First-principles data

r2SCANh predicts that SiBi4Te7 [No. 164] has a theoretical energy gap of 1.10 eV.
BEEF-vdW predicts that Ba6NiAg [No. 163] has a mean atomic volume of 52.5 Å³/atom.
LAK gives BaMoPO6 [No. 149] a net spin moment of 0.11 μB/atom.
v2-sregTM predicts that Ta7Co6 mu phase has a theoretical energy gap of 0.00 eV.
r2SCAN gives ScAgCu2F8 [No. 82] (under biaxial strain of +2.4% in the (001) plane) a theoretical energy gap of 0.55 eV.
LDA predicts that Ag4Sn [No. 166] has a density of states within about 0.2 eV of the Fermi energy of 0.258 states/eV per atom.
r2SCAN+rVV10 gives Hf3Ti2Se9Te [P3m1] (at 4.5 GPa) a density of states within about 0.4 eV of the Fermi energy of 0.215 states/eV per atom.
WC gives Ga2BPAs2 [No. 44] (under biaxial strain of +2% in the (001) plane) a theoretical energy gap of 0.24 eV.
MS1 gives ScSiGe [No. 63] (using the ScAlGe cell parameters) a density of states within about 0.2 eV of the Fermi energy of 0.363 states/eV per atom.
HSE06 gives Be3ZnTe3S [No. 160] a mean atomic volume of 21.7 Å³/atom.
PET-MAD-S 1.6+D3(BJ) (machine-learned potential) predicts that Hf2Sn3S2Se8 [No. 156] (under biaxial strain of +4.5% in the (0001) plane) has a strain energy per atom of 39.52 meV atom⁻¹ and a ⟨σ∥⟩ (tension positive) of 5.232 GPa.
PBEsol gives NaTmSe2 [No. 166] a lattice constant a of 4.074 angstrom, a cell length c of 20.57 angstrom, a mass per unit volume of 5.896 g cm⁻³ and an average nearest-neighbor distance ⟨dNN⟩ of 2.868 angstrom.